With PBEsol, we obtain for SrHg2 in Imma a superconducting coherence length in the clean limit of 847 nm, a twice the first moment of the Eliashberg function α²F(ω) of 27 meV², a clean-limit London penetration depth of 65 nm and a logarithmic average phonon frequency ω_log of 5.4 meV.
Calculations on PtZr6Sb2 in P-62m, no. 189 with PBEsol yield a superconducting coherence length in the clean limit of 2161 nm, a twice the first moment of the Eliashberg function α²F(ω) of 105 meV², a clean-limit London penetration depth of 71 nm and a logarithmic average phonon frequency ω_log of 14.3 meV.
With PBEsol, we obtain for CdBa2 in I4/mmm, no. 139 a superconducting coherence length in the clean limit of 1707 nm, a twice the first moment of the Eliashberg function α²F(ω) of 25 meV², a clean-limit London penetration depth of 68 nm and a logarithmic average phonon frequency ω_log of 6.7 meV.
Calculations on NiMg2La in Cmcm, no. 63 with PBEsol yield a superconducting coherence length in the clean limit of 1656 nm, a twice the first moment of the Eliashberg function α²F(ω) of 85 meV², a clean-limit London penetration depth of 73 nm and a logarithmic average phonon frequency ω_log of 10.8 meV.